DFT results

When trigonal Ge2SbScTe5 (P3m1, trigonal) (biaxially strained by -2% in the (0001) plane) is calculated with evGW0@PBEsol, the calculated band-gap energy is 0.60 eV.
We ran r2SCAN+rVV10 on cubic Mn3Sn (Pm-3m, cubic) (remark: not the ground state) and found that its calculated band-gap energy is 0.00 eV. Experimentally, Mn3Sn (P63/mmc) has a band gap of 0 eV (a metal, no gap).
When C7H7ClO4 (P-1) is calculated with PBEsol+D3, the calculated band-gap energy is 2.74 eV.
When SrCaCo2In8 (Pmm2) is calculated with r2SCAN, the mean density of states in a window of roughly ±0.4 eV centred on E_F is 0.386 states/eV per atom.
We ran TM on monoclinic As2Se5 (C2/m, monoclinic) (remark: doubtful: it includes the strain energy of another functional's geometry) and found that its formation energy per atom is -0.03 eV atom⁻¹.
We ran HSE06 on Li2BaSiO4 (I-42m) (+1% biaxial strain in the (100) plane) and found that its onset energy of strong light absorption (abs. coeff. 10/μm) is 7.565 eV, its reflectance R at λ = 589 nm is 6.768 %, its n at 589 nm is 1.703, its k (589 nm) is 0.000, its n at 193 nm is 1.952 and its k (193 nm) is 0.003.
We ran MACE-MPA-0 (machine-learned potential) on orthorhombic Ag3AuPd4Pt (Imm2, orthorhombic) and found that its atomic volume is 16.5 Å³ per atom.
When monoclinic Ag4GeS6Si (Cm, monoclinic) (at 8 gigapascals) is calculated with MS1, the harmonic mean of the directional hole effective masses is 0.904 m_e.